At the RPBE on rescaled r²SCAN geometries level, (100) cleavage through a layer of substitutional Pt on Mo sites in cubic molybdenum (Im-3m) (1 Pt per 4 primitive in-plane unit cells (planar density 2.52 × 10¹⁴ cm⁻²), electrically neutral cell, fracture plane between layers initially 1.58 Å apart) (remark: not checked against measurements; may be of another magnetic state) shows a rigid ΔW_sep per Pt atom (doped minus pure crystal) of -2.19 eV, a rigid-block cohesive strength estimated at the separation of maximum traction in r2SCAN of 32.6 GPa and a relative change in maximum cleavage stress with respect to the pristine crystal, estimated at the separation where the r²SCAN traction peaks of -12.3 %.
According to ωB97M-V//ωB97X-D3(BJ), the gas-phase dissociative ionization e⁻ + As(NH2)(NHtBu)2 → As(NHtBu)2⁺ + NH2 + 2 e⁻ (remark: not checked against measurements) has a thermodynamic threshold energy at 0 K of 8.52 eV.
According to PBEsol on HSE06 geometries, Be on Al's site next to Ge on Al's site in wurtzite AlN (P63mc) (charge +1, spin 1/2, about C1 symmetry) has a spin population summed over all Al atoms of 0.02 electrons, a spin population summed over all Be atoms of 0.01 electrons, a spin population summed over all Ge atoms of 0.00 electrons and a spin population summed over all N atoms of 0.97 electrons.
According to B3LYP-D4/C-PCM with no outer waters, [Ti(C3H2O4)2(OH)(H2O)]- (solvent: water) (octahedral, singlet, ligand bound by 4 carboxyl O; ligand, in any protonation state: malonate) has a d_min(Ti–O_carboxyl) of 1.913 Å, a longest bond distance between Ti and a carboxyl O of the ligand of 1.988 Å, a d(Ti–OH) of 1.814 Å and a Ti–O(water) bond distance of 2.153 Å.
At the r²SCAN-D4//ωB97X-D3(BJ) level, the product complex of the gas-phase silylation InCl3 + Si2Cl6 → In(SiCl3)Cl2 + SiCl4 (singlet) (remark: not checked against measurements) shows an enthalpy relative to the separated reactants at 298 K of -48.7 kJ mol⁻¹.
At the HSE06 level, monoclinic (P21/c) Hf0.25Zr0.75O2 with Gd on 6.25% of the cation sites and compensating vacancies on 1.56% of the O sites (stress-free, one quasi-random Zr23Hf7Gd2O63 cell) shows a direction-averaged clamped-strain static permittivity of 18.6, a smallest eigenvalue of the static εr tensor at zero strain change of 16.1, an intermediate principal low-frequency dielectric constant at constant strain, ionic plus electronic of 19.1 and a highest principal static k value at fixed strain of 20.7.
According to PBEsol, a single S adatom on clean GaN(10-10) (remark: the same calculation in r2SCAN+rVV10 missed its lab check on barriers; the program warned about an electronic state; assumes that the spin changes freely along the path) has a hopping diffusion barrier along the second easiest direction of 1.812 eV.
At the r2SCAN level, Rh on Ni's site in Ni3Si (Pm-3m) (rich limits set by the pure elements or spontaneous vacancies, ignoring other compounds) (remark: not checked against measurements) shows a heat of solution of bulk rhodium at the Ni-rich limit of 0.19 eV and a heat of solution of bulk rhodium at the Si-rich limit of -0.39 eV.
According to r2SCAN, vacancy-assisted In migration in cubic titanium(III) nitride (Fm-3m) (substitutional on the N site, paired with V_N) (remark: not checked against measurements; an upper bound; activation energies built on it missed their lab check) has a migration energy for three-dimensional diffusion of 3.26 eV and a highest saddle-point energy for solute jumps, relative to the most stable solute–vacancy pair of 1.52 eV.
At the HSE06 level, the Pt interstitial in α-aluminum(III) oxide (ground-state configuration along the migration path) (remark: depends on the cell's size; a rival form or path lies close; not checked against measurements) shows a lowest principal value of the force dipole tensor at defect charge q = 0 (positive when it dilates the crystal) of 33.5 eV, a median of the three elastic dipole tensor eigenvalues for the defect with charge 0 (positive when the crystal tends to expand) of 36.5 eV and a largest principal value of the elastic dipole tensor in charge state 0 (positive for lattice expansion) of 48.6 eV.
At the HSE06 on r²SCAN geometries level, a Ga atom (bonded to 4 O at 1.82 to 1.96 Å) in amorphous indium-gallium oxide (1:2 In:Ga) (quenched sample no. 6, free of defects) (remark: such values missed their lab check; a learned potential made the glass; the sign means little, as η is near 1) shows a ⁷¹Ga quadrupolar coupling constant C_Q of 33.1 MHz.
At the r2SCAN level, the complex formed by Sc incorporated on the Hf sublattice and Sc incorporated on the Hf sublattice in hafnium zirconate (Pc) (defect with net charge 0 in the polar orthorhombic polymorph, (001) planes occupied alternately by hafnium and zirconium) (remark: such values missed their lab check, which had only other elements) shows an initial-state Zr 3d BE shift vs. pristine bulk (one atom, 2.9 Å from defect center) of -0.17 eV and an initial-state Zr 3d BE shift vs. pristine bulk (one atom, 3.2 Å from defect center) of 0.18 eV.
At the LC-ωPBE-D3(BJ)/SMD//B3LYP-D4 level, the aqueous cleavage of the Si-C bond of Si(OH)3-CH3 (a cluster model of a low-k organosilicate) by HF (4 further explicit waters, etchant at 1 mol/L, associative path) (remark: this method missed its lab check) shows a Gibbs free energy of association of the separated reactants into the reactant complex at 25 °C of 25.1 kJ mol⁻¹, a free energy of activation from the separated reactants to the first transition state at 25 °C (Si–F bond formation with 2 hydrogen transfers) of 71.8 kJ mol⁻¹, a free energy of the adduct intermediate relative to the isolated reactants at 25 °C of 35.2 kJ mol⁻¹, a Gibbs free energy change from the separate reactants to transition state 2 (Si–C bond rupture with 4 H transfers) at 25 °C of 171.8 kJ mol⁻¹ and a G_rel of the product complex (25 °C, reference: infinitely separated reactants) of -81.4 kJ mol⁻¹.
According to DD-PBE0 on HSE06 geometries, Fe incorporated on the Ga sublattice in beta-gallium sesquioxide (charge -1, spin 2, on the Ga site with 6 O at a mean 2.00 Å, about Cs symmetry, nucleus: Ga with 6 O at 1.89 to 2.11 Å, 3.04 Å from the atom with the most spin, mean of 2 alike) (remark: rough, as it's sensitive to the k-mesh; the isotropic part lacks core polarization) has an isotropic hf interaction constant a of ⁶⁹Ga of -7.53 MHz and a b(⁶⁹Ga) (axial hf term, A∥ = a + 2b) of 0.58 MHz.
At the DD-r²SCAN level, C incorporated on the O sublattice in rutile tin(IV) oxide (net moment 0 μB in the +4 state and 1 μB in the +3 state, metastable atomic configuration in the +4 and +3 states) (remark: it has rearranged away from the named sites; one charge is never the lowest (negative U); the same atoms are lower as another defect; an unsure charge correction; from an extrapolated curve; such values missed their lab check) shows a Franck–Condon energy EFC in final charge state +3, from the ground-state geometry of initial charge state +4 of 1.37 eV and a HR factor, q = +3, starting at the q = +4 geometry of 37.
At the harmonic transition-state theory on optB88-vdW//rev-vdW-DF2 level, the reaction CH3I* → CH3* + I* on Al-terminated NiAl(100) (remark: the same calculation in rev-vdW-DF2 missed its lab check on barriers) shows a log10 of the forward rate constant in s⁻¹ at 200 °C of 10.1, a log10 of the forward rate constant in s⁻¹ at 300 °C of 10.5, a log10 of the forward rate constant in s⁻¹ at 400 °C of 10.8, a log10 of the backward rate constant in site⁻¹ s⁻¹ at 300 °C and unit coverages of -11.0 and a log10 of the reaction probability per incident gas molecule at 300 °C of 0.0.
At the r²SCAN+rVV10 level, a supported Al cluster (5 atoms) on clean TiO2(110) in the rutile structure (lowest-energy flat-lying configuration) (remark: an atom lies within the surface; the lowest form lies wholly beneath the top layer; depends on the slab's thickness) shows a smallest Al-Al separation within the cluster of 2.87 Å, a shortest distance to a surface O atom of 1.80 Å, a Bader net charge on the supported cluster (positive = electron-deficient) of 12.89 e, a net Hirshfeld spin moment of the cluster of 0.0 Bohr magnetons and an adhesion energy from a single-point free-cluster reference at the supported geometry (positive if bound) of 17.31 eV.
At the r2SCAN level, the complex formed by a Si-on-C antisite and Mg incorporated on the Si sublattice in 4H-carborundum (on the quasi-cubic site of C and the quasi-cubic site of Si, net spin 1 μB at charge -1 and 0 μB at charge -2) (remark: the pair isn't bound at some charges; such barriers missed their lab check, and real ones can be far lower) shows a classical electron-capture energy barrier from the crossing of the configuration-coordinate curves, initial charge -1 of 0.07 eV, a non-radiative electron-capture barrier by Marcus theory, starting from charge state -1 of 0.07 eV and a Marcus activation energy for hole capture by the defect in charge state -2 of 2.43 eV.
At the ωB97X-D3(BJ) level, the metathesis reaction ReF6 + TiCl4 → ReClF5 + TiCl3F in the gas phase shows a S(products) − S(reactants) at 298 K and 1 bar of 21.0 J/(mol K) and a zero-point energy difference (products minus reactants) of 1.5 kJ mol⁻¹.
According to r2SCAN, N on Si's site near the interface of pseudomorphic Si0.75Ge0.25 on Si(001) (Si side of interface 1, 0.3 Å in, site bound to 4 Si) (remark: one site in one model; shallow levels aren't counted) has an energetically favoured charge state with EF at the top of the Si0.75Ge0.25 valence band of 0.00 e and a stable defect charge state at EF = EC of Si0.75Ge0.25 of -1 e.
At the HSE06 on r²SCAN geometries level, an O atom (bonded to 2 In and 1 Zn; 2.97 Å from the defect) at an O vacancy holding one H (charge -1; as H on metal; the missing O was bonded to 1 In, 2 Ga and 1 Zn; nearest metals Zn at 1.9 Å, Ga at 1.9 Å, In at 2.5 Å, Ga at 2.9 Å and Ga at 3.1 Å) in InGaZnO4 (amorphous) (remark: such values missed their lab check; a learned potential made the glass; it may ionize in a larger cell; metals trap two of the electrons, and in HSE06 such forms are almost never as stable as charge +1; includes a lasting rearrangement of the glass) shows a ¹⁷O NMR quadrupolar coupling parameter C_Q of 5.23 MHz.
At the transition-state theory on HSE06-D3(BJ)//r²SCAN+rVV10 level, the ligand transfer F* + SiI(CH3)3 → I* + SiF(CH3)3, which hands I to the added Al atom (originally bonded to 5 F) on α-AlF3(01-12) with one added AlF3 unit (1.92 nm² cell) (remark: r2SCAN+rVV10 missed its lab check on barriers; a higher saddle may lie on the way; a lower path may exist; the barrier may be largely the molecule's release from another site; the products lie above the transition state) shows a log10 k_ads→TS (s⁻¹) at 150 °C, adsorbed state as reactant of -8.8, a log10 k_ads→TS (s⁻¹) at 250 °C, adsorbed state as reactant of -4.6 and a log10 k_ads→TS (s⁻¹) at 350 °C, adsorbed state as reactant of -1.7.
According to transition-state theory with Eckart tunneling on PBE0-D3(BJ)//ωB97X-D3(BJ), the gas-phase ligand exchange Ir(Me-amd)(CO)2 + Al(CH3)3 → Ir(CH3)(CO)2 + Al(Me-amd)(CH3)2 (Me-amd: N,N'-dimethylacetamidinate) (remark: not checked against measurements; one step's saddle wasn't found in DFT; overstated, as the saddle lies below the reactants; the pair may be trapped as a complex) has a log10 of the high-pressure-limit rate constant (cm³ molecule⁻¹ s⁻¹) at 100 °C of -13.6, a log10 of the high-pressure-limit rate constant (cm³ molecule⁻¹ s⁻¹) at 200 °C of -13.9, a log10 of the high-pressure-limit rate constant (cm³ molecule⁻¹ s⁻¹) at 300 °C of -14.3 and a log10 of the high-pressure-limit rate constant (cm³ molecule⁻¹ s⁻¹) at 400 °C of -14.4.
At the r²SCAN+rVV10 level, the band of the bend of OH bonded to two Hf and Mo (the higher in wavenumber of 2 such; one mode per cell) at the reacting site before the step O-H* + O-MoO2Cl* → (O)2MoO2* + HCl (earlier: MoO2Cl2 binds at O-H and loses Cl as HCl) on hydroxylated monoclinic HfO2(001), with 7.6 bridging OH per nm² (1.1 nm² cell) (remark: such values missed their lab check in r2SCAN+rVV10) shows an ω_harm of 789 cm^-1.
According to r2SCAN, a free-standing 0.22 nm thick (110) film of Os2Al3 (I4/mmm) (1 atomic layer) (remark: this method missed its lab check on elements' work functions; magnetic here, unlike the bulk, perhaps spuriously) has a WF of 4.90 eV.
According to TASK on r²SCAN geometries, Se-doped AlAs (F-43m, 3.4×10²⁰ cm⁻³, 1.56% of As sites substituted) (periodically repeated neutral dopants, lattice constants fixed at the undoped r2SCAN values, no SOC) (remark: the same calculation in HSE06 missed its lab check) has a calculated band gap change of the undoped host at the same electron concentration in a jellium background of -0.028 eV, an electron optical mass in the jellium-doped pure host at equal carrier density of 0.358 m₀ and an unscreened plasma frequency of the undoped host with the same number of electrons in a jellium background of 1.15 eV.
At the r2SCAN level, the 19 O atoms (those within 4 Å of the defect) at an O vacancy with one H 3.6 Å away (charge -1; as H on metal; the missing O was bonded to 4 Zn; the metals nearest to the vacant site are Zn at 1.6 Å, In at 1.6 Å, Zn at 1.9 Å, Zn at 3.3 Å and Zn at 3.5 Å) in In-Ga-Zn oxide (amorphous, 1:3:6 metal atomic ratio) (remark: not checked against measurements; a learned potential made the glass; metals trap two of the electrons, and in HSE06 such forms are almost never as stable as charge +1; without the cell's charged background, about 0.2 eV higher per unit of positive charge) shows a mean initial-state O 1s core-level shift (CLS) in binding energy vs. the same atoms without the defect of -0.01 eV.
According to RPBE//rev-vdW-DF2, the reaction SiH3N(CH3)2* → N(CH3)2* + SiH3* on Si-terminated TaSi2(10-12) precovered with 7.9 Br per nm² (1.53 nm² cell) (remark: the layer has a lower arrangement that the search missed; the saddle has no imaginary mode on a rigid slab; the surface itself rearranges; the layer rearranges into a higher form than its reference, and a lower one may exist; may include a further rebuilding of the surface; a lower path, on which other bonds change too, may exist; it binds differently on the clean surface) has a TS energy shift, covered minus clean surface, gas-referenced of 5.32 eV.
According to r²SCAN+rVV10 on rescaled rev-vdW-DF2 geometries, inward migration of C at the (0001) surface of ferromagnetic Co (2.1 × 10¹⁴ C atoms/cm², from the preferred adsorption site to the preferred site up to 2.15 Å below the surface) (remark: the same calculation in rev-vdW-DF2 missed its lab check) has an overall electronic energy barrier (w/o ZPVE) of 1.32 eV.
According to PBEsol, randomly placed Al atoms on Co sites in CoAl (Pm-3m) (11.8 per 100 lattice sites, or 24% of the Co sites, begun with parallel moments) has a mean absolute local magnetic moment of 0.09 Bohr magnetons and a maximum absolute atomic magnetic moment of 0.51 Bohr magnetons.
According to r²SCAN+rVV10, one Se atom on free-standing monolayer h-BN with a single B vacancy whose 3 rim atoms are replaced by O (remark: bonds of the sheet break open; the atom probably desorbs more easily than it passes) has a ΔZPE of the barrier for passing through the sheet, from the landing site of 0.01 eV.
According to DD-r²SCAN, In on Si's site next to S on Si's site in diamond cubic Si (Fd-3m) (net spin 0 μB at charge +1 and 1 μB at charge 0) (remark: such values missed their lab check) has a Franck–Condon energy EFC in final charge state +1, from the ground-state geometry of initial charge state 0 of 0.05 eV, a HR factor, q = +1, starting at the q = 0 geometry of 3.0, an effective phonon energy ħΩ in charge state +1, along the +1/0 configuration coordinate of 18 meV, a Franck–Condon energy EFC in final charge state 0, from the ground-state geometry of initial charge state +1 of 0.05 eV, a HR factor, q = 0, starting at the q = +1 geometry of 2.8 and an effective phonon energy ħΩ in charge state 0, along the +1/0 configuration coordinate of 17 meV.